DFT results

Rb2Cu2HfS4 [C222] by HSEsol (remark: without LO-TO splitting) → top optical phonon 396 cm⁻¹
α-Ga2O3, (10-10)-plane biaxial strain: +3%, cell clamped out of plane by PET-OMAD-S (machine-learned potential) → energy relative to the unstrained cell 24.20 meV/atom, mean in-plane stress, positive in tension 12.34 GPa
L12 Cu3Al by LDA → volume 11.6 Å³ per atom
IrPt [Pmma] by HSE06 (remark: doubtful) → mean Fermi velocity 4.057 10⁵ m/s
LaGd2In3 [P4/mmm] by PBEsol → transverse speed of sound in a polycrystal 1.865 km/s, elastic Debye temperature 207.1 K
YPb2 [P21/m] by r2SCAN → highest zone-centre vibration of the computed cell 151.3 cm⁻¹
ordered Mg0.25Cd0.5Zn0.25S [P-42m] by TASK → theoretical band gap 3.44 eV
Cd7S3Te4 [Imm2] by HISS → theoretical smallest direct gap 1.350 eV
KClF6 [R-3], +2.25% uniaxial strain along [11-20], other dimensions held by r2SCAN → mean distance to the nearest neighbour 1.931 Å, shortest distance from F to its first shell of neighbours 1.795 Å, longest distance from F to its first shell of neighbours 1.798 Å
TiIrGe [P-6m2] by r2SCAN → lattice constant a 4.252 Å, lattice constant c 2.868 Å, density 11.56 g/cm³, mean distance to the nearest neighbour 2.584 Å
Mo2O3 [R-3c], +1% uniaxial strain along [11-20] by PBEsol (remark: without LO-TO splitting) → top optical phonon 721 cm⁻¹
Ga4AlAs3N2 [C2] by HSE06 → theoretical band gap 1.22 eV
vacancy-ordered double perovskite Rb2SnBr6 [Fm-3m], (001)-plane biaxial strain: +2.25%, cell clamped out of plane by PBE0@PBE → theoretical smallest direct gap 3.134 eV
Ta2CrFe [Fm-3m] by r2SCAN → lowest optical phonon at the zone centre (negative if imaginary) 174.2 cm⁻¹
monoclinic AlNbO4 by r2SCAN+D3(BJ) → theoretical band gap 4.04 eV
Mo3C2P [R32] by PET-OMAD-S (machine-learned potential) → bulk modulus 292 GPa